r2SCAN predicts that an O atom (bonded to 2 Ga and 1 Zn; 3.55 Å from the defect) at an O vacancy holding one H (charge -1; as H on metal; the missing O was bonded to 2 In, 1 Ga and 1 Zn; nearest metals Zn at 1.6 Å, In at 2.0 Å, In at 2.7 Å, Ga at 3.3 Å and Zn at 3.4 Å) in amorphous InGaZnO4 of low density (5.53 g/cm³) (remark: not checked against measurements; a learned potential made the glass; metals trap two of the electrons, and in HSE06 such forms are almost never as stable as charge +1; includes a lasting rearrangement of the glass; without the cell's charged background, about 0.2 eV higher per unit of positive charge; with the core hole its sign may differ) has an O 1s binding energy shift without final-state effects, relative to the O average in the defect-free film of 0.43 eV and an initial-state oxygen 1s core-electron binding energy minus that of the same atom without the defect of 0.17 eV.
detailed balance with unit sticking on RPBE//rev-vdW-DF2 predicts that MoOI3* on Mo(110) (remark: the same calculation in rev-vdW-DF2 missed its lab check on binding energies; some starts fell apart, so it may be short-lived) has a log10 k_des (s⁻¹) at 200 °C of -28.7, a log10 k_des (s⁻¹) at 300 °C of -20.4 and a log10 k_des (s⁻¹) at 400 °C of -14.5.
optB88-vdW//rev-vdW-DF2 predicts that the reaction CHNH* → CNH* + H* on Si-terminated Mo5Si3(110) (remark: the same calculation in rev-vdW-DF2 missed its lab check; the barrier may be too low, as DFT didn't follow the whole path; a much lower path may exist) has an intrinsic activation energy of the surface step, from the adsorbed reactant of 1.24 eV.
rev-vdW-DF2 gives (CH3)3CN(ads) on W(110) (in-plane cell area 1.14 nm²) a Φ(θ = 3.5 nm⁻²) of 3.28 eV and a layer-averaged Bader charge of the adsorbates at a surface density of 3.5 nm⁻² of -1.00 e.